Calculated properties

compound, symmetry, method, result
Ca2RhCu3Ge4, P-4m2, DFT-r2SCAN, PDOS(EF) of calcium 3d orbitals per eV per atom of Ca 0.35; PDOS(EF) of rhodium 4d orbitals per eV per atom of Rh 0.90; PDOS(EF) of copper 3d orbitals per eV per atom of Cu 0.13; PDOS(EF) of germanium 4s orbitals per eV per atom of Ge 0.058; PDOS(EF) of germanium 4p orbitals per eV per atom of Ge 0.42
AlRh2Zr2, "Immm, #71", DFT-r2SCAN, elastic constant C44 21.1 GPa; elastic constant C55 42.4 GPa; elastic constant C66 51.1 GPa
MnZn3O4, "I-42m, #121", r2SCAN+U, mean Bader charge on zinc atoms 1.27 e; mean Bader charge on manganese atoms 1.45 e; mean Bader charge on oxygen atoms -1.31 e
K2CaHgBr6, R3, DFT-HSE06, computed minimum direct energy gap 3.45 eV; computed band gap with SOC 3.19 eV; computed min. direct gap (incl. SOC) 3.39 eV